Computed values

compound  symmetry  case  method  remark  result
ZrNb3Al2C2  P3m1  point defect P(C) (next to 3 Nb and 3 Zr), on 1 of 8 sublattice sites  PET-OMat-S (machine-learned potential)  -  substitution energy 1.0 eV
MgMn2F6(10-11) surface  R-3  thickness t = 9.2 Å  SCAN+rVV10  doubtful: it includes the strain energy of another functional's geometry  surface energy per unit area 0.5 J/m²
HfNb3C4  Cmmm  -  PBEsol+DMFT  -  largest long-lived d-shell local moment in the paramagnetic state 0.070 μ_B; instantaneous d-shell moment (maximum over sites) 1.651 μ_B
Ba2LaO3(001) surface  Immm  thickness t = 11.5 Å  PBEsol  -  surface energy per unit area 0.5 J/m²
Ti4Rh4As3P  P-43m  -  PBEsol  -  VRH shear modulus G 61.17 GPa; modulus of elasticity (Hill average) 164.6 GPa; ω_max(Γ) of the simulation cell 321.3 cm⁻¹; formation energy referenced to the F-43m phases of TiRhAs and TiRhP 3.519 meV per atom; Poisson's ratio (Voigt–Reuss–Hill average) 0.345; speed of sound (longitudinal, polycrystalline) 5.939 km s⁻¹
Mg3Y3Rh2Zn  P-62m  -  r2SCAN  -  calculated band-gap energy 0.0 eV
strontium  Im-3m  neutral point defect O(i), 32-atom host supercell, chemical potentials taken from the elemental phases  PBEsol  -  defect formation energy -5.2 eV
MgYNi2Ga2  P-3m1  (11-20) surface, 6.2 Å film  PBEsol  -  DOS within ~0.2 eV of E_F 0.617 states/eV per atom
Zn2InSb2(11-20) surface  P-3m1  thickness t = 4.3 Å  r2SCAN+SOC  -  DOS within ~0.2 eV of E_F 0.349 states/eV per atom
pyrite platinum dinitride  -  point defect Hf(Pt), on 1 of 8 sublattice sites  PET-OMAD-S (machine-learned potential)  -  substitution energy -2.6 eV
RbKBa4Bi2O10  C2/m  -  r2SCAN  -  calculated band-gap energy 2.0 eV
KBiSeTe  R3m  point defect Sb(Se), on 1 of 7 sublattice sites  PBEsol+D3  doubtful: the moment doesn't fit the electron count, so bands are partly filled on this k-mesh  total spin moment per cell 0.735 μ_B; largest on-site spin moment 0.258 μ_B
Li2MgZrSe4  P2/m  -  r2SCAN  -  elastic-constant Debye temperature T_D 315.3 K
ZnNbF6(11-20) surface  P312  thickness t = 12.5 Å  r2SCAN  -  calculated band-gap energy 0.0 eV
In6Ga  C2/m  point defect Mg(In) (next to 2 Ga and 10 In), on 1 of 24 sublattice sites  r2SCAN  -  DOS within ~0.4 eV of E_F 0.366 states/eV per atom
Cu8Al3(100) surface  C2/m  thickness t = 4.0 Å  HSE06  -  calculated band-gap energy 0.0 eV